crystal	space group	case	theory	remark	surface energy σ [J/m2]	lab value
NaFeAs	P4/nmm	(100) surface, 5.8 Å film	WC	doubtful	1.13	-
ZrTi2N3	#71	(001)-oriented surface, 18.4 Å slab	DFT-r2SCAN	-	3.05	-
Fe2Co3	#139	(001)-oriented surface, 7.1 Å slab	MACE-MPA-0 (machine-learned potential)	-	2.50	-
TaNbO5	#31	(100)-oriented surface, 3.8 Å slab	revTPSS	doubtful: it includes the strain energy of another functional's geometry	0.51	-
Al	-	(110)-oriented surface, 8.5 Å slab	EAM (force field)	-	1.00	Al (Fm-3m): mean surface energy = 1.14 J/m² (in ultra high vacuum or helium)
Fe2CoNi	#123	(110)-oriented surface, 6.2 Å slab	DFT-PBE	-	1.96	-
SnGeO4	#113	(001)-oriented surface, 18.3 Å slab	DFT-PBE	doubtful: it includes the strain energy of another functional's geometry	2.08	-
In2GaAlP4	#8	(010)-oriented surface, 10.0 Å slab	DFT-PBEsol	-	0.66	-
Cd3SSeTe	#44	(010)-oriented surface, 8.9 Å slab	PET-OMAD-S (machine-learned potential)	-	0.30	-
4H-Ag	#194	(0001)-oriented surface, 4.7 Å slab	LDA (VWN)	doubtful: it includes the strain energy of another functional's geometry	1.17	Ag (Fm-3m): mean surface energy = 1.14 J/m² (crystal-vapor)
HfTe2	#227	(001)-oriented surface, 14.1 Å slab	DFT-r2SCAN	-	0.40	-
Mg2SnSiN4	#82	(100)-oriented surface, 11.8 Å slab	DFT-PBE	doubtful: it includes the strain energy of another functional's geometry	2.75	-
tetragonal SiS2	-	(110)-oriented surface, 10.0 Å slab	DFT-PBEsol	doubtful: it includes the strain energy of another functional's geometry	0.76	-
Au9HgSn2	#5	(100)-oriented surface, 4.4 Å slab	DFT-r2SCAN	-	0.74	-
TiTaSiGe	Pmn21	(100) surface, 3.5 Å film	PET-OMat-S (machine-learned potential)	-	1.62	-
PtPdGeSi	#26	(010)-oriented surface, 12.3 Å slab	SevenNet-l3i5 (machine-learned potential)	-	1.51	-
Hg2PBr	#160	(11-20)-oriented surface, 4.3 Å slab	PW91	doubtful: it includes the strain energy of another functional's geometry	0.03	-
GaAl4Sb5	#44	(010)-oriented surface, 10.9 Å slab	DFT-r2SCAN	-	0.65	-
bunsenite (NiO)	-	(001)-oriented surface, 12.6 Å slab	DFT-PBE	not the ground state	0.62	-
CoNi2Al3	#11	(010)-oriented surface, 6.0 Å slab	PET-OMat-S (machine-learned potential)	-	1.66	-
wurtzite BP	#186	(10-10)-oriented surface, 13.8 Å slab	PBE+D3(BJ)	doubtful: it includes the strain energy of another functional's geometry	1.92	-
MgAgSb	F-43m	(110) surface, 11.4 Å film	MACE-MPA-0 (machine-learned potential)	-	0.55	-
FeNiB2	#38	(010)-oriented surface, 8.6 Å slab	RPBE	doubtful: it includes the strain energy of another functional's geometry	2.81	-
Al2PAs	#156	(11-20)-oriented surface, 7.8 Å slab	DFT (LDA)	-	0.88	-